DFT results

migration of the complex of substitutional Pt and a vacancy on Ni sites along the Σ3 (111) symmetric tilt grain boundary about [1-10] in CsCl-structured NiAl was studied in r²SCAN (remark: not checked against measurements), where its energy change on moving the defect from bulk NiAl to the boundary (negative if energetically favourable) equals -0.46 eV.